crystal & system & method & remark & result \\
\hline
H2 adsorbed on Ir(111) precovered with 3.9 C per nm² & 1.03 nm² cell & optB88-vdW//rev-vdW-DF2 & the same calculation in rev-vdW-DF2 missed its lab check on clean surfaces; an adsorbed state may be short-lived; only a state on top of the layer, and a chemisorbed one may have been missed & adsorption energy (negative if bound) -0.06 eV \\
gaseous SnHMe & name: hydrido(methyl)tin & B2GP-PLYP-D3(BJ)//ωB97X-D3(BJ) & not checked against measurements & vertical ionization energy 8.40 eV; adiabatic ionization energy (the cation is rearranged) 7.09 eV; vertical electron affinity 0.82 eV; adiabatic electron affinity 0.89 eV; anion vertical detachment energy 0.90 eV \\
perovskite-phase SrTiO$_{3}$ with 1 lanthanum and 1 sodium co-substituted for strontium in every 4 formula units & most favorable arrangement found, cell and ions relaxed, space group P1, pseudo-cubic axes with a ≤ b ≤ c, monodomain fixed-strain response at 0 K & r2SCAN+rVV10 with PBEsol's Born charges and ε∞ & this method missed its lab check; functionals disagree on how polar it is; the soft mode is very sensitive to the pseudopotentials; the cell is polar, so this may be a frozen ferroelectric's response; its symmetry isn't settled; omits the quantum motion that keeps real SrTiO3 non-polar & permittivity between fields of ±1 MV/cm (along b) 212; polarization induced by 1 MV/cm (along b, in the stiffer sense) 17.02 μC/cm²; energy density stored at 1 MV/cm (along b, in the stiffer sense) 5.38 J/cm³; polarization induced by 1 MV/cm (along b, in the softer sense) 20.29 μC/cm²; energy density stored at 1 MV/cm (along b, in the softer sense) 5.90 J/cm³ \\
CH$_{3}$N(a) → CH$_{2}$N(a) + H(a) on the W(110) facet & - & RPBE//rev-vdW-DF2 & not checked against measurements & reaction energy (each species adsorbed separately) -0.11 eV \\